{"compound": "CuAu3Ag2In4Sn2", "space_group": "Fmm2", "method": "r2SCAN+SOC", "remark": "doubtful: it includes the strain energy of another functional's geometry", "mixing energy relative to Au2AgIn2Sn and Cu2AgIn2Sn in the P-4m2 structure [meV per atom]": -0.295}